DFT results

formula  space group  case  method  remark  surface energy per unit area [J/m²]  measured
MoWSi4(010) surface  Cmmm  slab thickness = 11.7 Å  SevenNet-l3i5 (machine-learned potential)  -  1.7  -
Ga5P4As(11-20) surface  R3m  slab thickness = 3.9 Å  PBE  -  0.5  -
MoGeSi  I4mm  (110) surface, 4.6 Å film  PET-OMat-S (machine-learned potential)  -  1.7  -
wurtzite InAs(10-10) surface  P6_3mc  slab thickness = 11.3 Å  PBE  -  0.4  InAs (F-43m): surface energy 0.43 J/m² (single crystal, (110) face, indentation)
Ru2PAs(010) surface  Pmn2_1  slab thickness = 5.6 Å  WC  doubtful: it includes the strain energy of another functional's geometry  2.1  -
Mo2WSi6(001) surface  C222  slab thickness = 19.7 Å  PET-OMAD-S (machine-learned potential)  -  1.8  -
zincblende AlP(110) surface  F-43m  slab thickness = 11.6 Å  PBE  -  0.9  -
CuIrGe2(010) surface  Pnnm  slab thickness = 6.6 Å  PW91  doubtful: it includes the strain energy of another functional's geometry  1.2  -
AuLi3(110) surface  Fm-3m  slab thickness = 13.2 Å  MACE-MPA-0 (machine-learned potential)  -  0.5  -
InCu2LaO4(010) surface  C2/m  slab thickness = 5.5 Å  PBE  -  0.6  -
Zn5MgO6(10-10) surface  P31m  slab thickness = 9.7 Å  PBEsol  -  1.1  -
WMoN  I-4m2  (100) surface, 8.5 Å film  SevenNet-l3i5 (machine-learned potential)  -  1.8  -